First-principles data

CdPb2SeTe2 (11-20) surface [P3m1, #156], 10.9 Å thick layer by HSE06 => valence band maximum below the vacuum level 5.20 eV
Al2O7V2 (001) surface [C2/c, #15], 14.5 Å thick layer by MGGAC => valence band maximum below the vacuum level 5.22 eV
AuGaTe3 (010) surface [P-1, #2], 12.8 Å thick layer by LDA => valence band maximum below the vacuum level 4.67 eV
BiIn2P (110) surface [I-42d, #122], 8.9 Å thick layer by HISS+SOC => valence band maximum below the vacuum level 4.89 eV
AsGaIn4Sb4 (11-20) surface [R3m, #160], 6.7 Å thick layer by HSEsol (remark: doubtful: this k-mesh is coarse for a metal) => valence band maximum below the vacuum level 5.04 eV
KNa2Sb, thin film exposing the (110) face, approximately 8 Å thick, with Li on the outermost Na sites by LDA => valence band maximum below the vacuum level 3.59 eV
CdInSbSe, thin film exposing the (11-20) face, roughly 9 angstroms thick, using the ordered phase's crystallographic axes, outermost antimony atoms replaced by bismuth by HISS+SOC => valence band maximum below the vacuum level 5.15 eV
BaI4 [P-1], (100) surface, 23.0 Å film by HISS => valence band maximum below the vacuum level 6.80 eV
Sr2SnS3 [C2/c], (001) surface, 11.9 Å film by SG4 => valence band maximum below the vacuum level 3.50 eV
MgF2 (magnesium fluoride) [Pbcn, #60], (010) surface plane, 5.6 Å thick layer by GGA-PBEsol => valence band maximum below the vacuum level 8.66 eV
N3Sr2V (001) surface [C2/c, #15], 12.2 Å thick layer by r2SCAN+rVV10 => valence band maximum below the vacuum level 4.01 eV
NbO2 (niobium dioxide) [P2_1/c, #14], (001) surface plane, 10.1 Å thick layer by vdW-DF3-opt1 => valence band maximum below the vacuum level 4.88 eV
Pb5Se4Te (001) surface [I4/mmm, #139], 15.4 Å thick layer by HISS => valence band maximum below the vacuum level 4.66 eV
BiFO2Pb (010) surface [P2_1/m, #11], 7.7 Å thick layer by HSE06 => valence band maximum below the vacuum level 5.62 eV
CuSbTe (100) surface [Pnma, #62], 12.8 Å thick layer by r²SCAN => valence band maximum below the vacuum level 4.27 eV
As2Mg, thin film exposing the (001) face, approximately 8 Å thick, with P on the outermost As sites by GGA-PBEsol => valence band maximum below the vacuum level 4.57 eV
AlGa2N3 [Cmc21], (100) surface, 14.2 Å film by GGA-PBEsol => valence band maximum below the vacuum level 6.04 eV
N2OZr2 (100) surface [C2/m, #12], 9.5 Å thick layer by LDA => valence band maximum below the vacuum level 4.60 eV
C4HfSiTi2 (11-20) surface [P3m1, #156], 6.7 Å thick layer by r2SCAN+rVV10 => valence band maximum below the vacuum level 4.11 eV
BaF6Mo, thin film exposing the (11-20) face, roughly 11 angstroms thick, using the ordered phase's crystallographic axes, outermost fluorine atoms replaced by hydrogen by HISS => valence band maximum below the vacuum level 7.26 eV
CuLaO3 (001) surface [P2_1/c, #14], 12.5 Å thick layer by r²SCAN => valence band maximum below the vacuum level 4.95 eV
beta-lithium aluminum hydride (001) surface, 7.8 Å thick layer by GGA-PBEsol => valence band maximum below the vacuum level 6.42 eV
Li2PbF6 (lithium hexafluoroplumbate) [P-31m, #162], (11-20) surface plane, 5.0 Å thick layer by LDA => valence band maximum below the vacuum level 8.78 eV
CaWO4 (calcium tungstate) [I4_1/a, #88], (101) surface plane, 4.7 Å thick layer by HISS => valence band maximum below the vacuum level 9.01 eV